Simulation summary

We ran PET-MAD-S 1.6 (machine-learned potential) on AlB2-type TaB2 (P6/mmm) (remark: without LO-TO splitting) and found that its highest zone-center phonon frequency is 831 cm⁻¹. When TlDySe2 (R-3m) is calculated with HISS (remark: doubtful: the run may have ended in a false, metastable or unconverged electronic or spin state), the net magnetic moment is 1.24 μB per atom.